r2SCAN predicts that Ga₂ScLa in P4/mmm (ε_[001] = -1%, uniaxial) has a lattice parameter along the a axis of 3.562 Å, a length of lattice vector c of 7.052 Å, a density of 6.000 g/cm^3, an average distance from each atom to its closest neighbor of 2.983 Å, a smallest first-neighbour distance of lanthanum of 3.270 Å and a maximum first-shell bond length around lanthanum of 3.562 Å. r2SCAN gives Cu4TiTe4 in I-42m (at 2 GPa) a lattice parameter along the a axis of 5.887 Å, a length of lattice vector c of 11.95 Å, a density of 6.514 g/cm^3, an average distance from each atom to its closest neighbor of 2.551 Å, a smallest first-neighbour distance of copper of 2.530 Å and a maximum first-shell bond length around copper of 2.825 Å. r2SCAN gives Hg₂Mg₂Se₃Te in R3m a lattice parameter along the a axis of 4.388 Å, a length of lattice vector c of 42.54 Å, a density of 5.719 g/cm^3, an average distance from each atom to its closest neighbor of 2.628 Å, a smallest first-neighbour distance of selenium of 2.572 Å and a maximum first-shell bond length around selenium of 2.691 Å. r2SCAN predicts that Pb₂Cu₂ScCa in P-3m1 (+0.5% (0001) biaxial strain) has a lattice parameter along the a axis of 4.526 Å, a length of lattice vector c of 7.545 Å, a density of 7.774 g/cm^3, an average distance from each atom to its closest neighbor of 2.815 Å, a smallest first-neighbour distance of calcium of 3.292 Å and a maximum first-shell bond length around calcium of 3.772 Å.